When Ag3 Ba3 In1 (No. 63) is calculated with DFT-r2SCAN, the interband ε2 (0.5 eV) is 68, the interband ε2 (0.75 eV) is 48, the interband ε2 (1 eV) is 28, the interband ε2 (1.25 eV) is 24, the interband ε2 (1.5 eV) is 19 and the interband ε2 (2 eV) is 13.
We ran DFT-r2SCAN on B2 O6 Rb3 Sr1 (No. 164) and found that its mean Bader basin volume (Rb) is 26.4 Å³, its mean Bader basin volume (Sr) is 16.7 Å³, its mean Bader basin volume (B) is 1.7 Å³ and its mean Bader basin volume (O) is 18.5 Å³.
When O14 P5 Y1 (No. 1) is calculated with r2SCAN shifted to the HSE06 gap, the refractive index at 589 nm (at 51° from c) is 1.60, the refractive index at 589 nm (at 42° from c) is 1.61 and the refractive index at 589 nm (at 30° from a) is 1.62.
We ran DFT-r2SCAN on Ir1 Mo2 V5 (No. 139) and found that its resistivity times mean free path along worst axis is 11.8 ×10⁻¹⁶ Ω m².